| compound | case | method | remark | areal density of contacts from the film's Sc to the electrode's Cr [per nm²] | shortest length of contacts from the film's Sc to the electrode's Cr [Å] | mean length of contacts from the film's Sc to the electrode's Cr [Å] |
|---|---|---|---|---|---|---|
| short-circuited Cr(111)/wurtzite Al₀.₇₅Sc₀.₂₅N(0001)/Cr(111) capacitor | 8 cation planes thick, ordered alloy with zigzag chains of the rarer cation, bcc Cr strained to fit the film, abrupt single-domain model, at the interface that the polarization points toward | r²SCAN+rVV10 | not checked against measurements; the electrode is strained by up to 7.1%; an electrode reconstructed | 16.7 | 2.73 | 3.22 |